DFT results

HSE06 predicts that Ni2AsPO8 (space group Imm2) has a net magnetic moment of 0.17 μB per atom.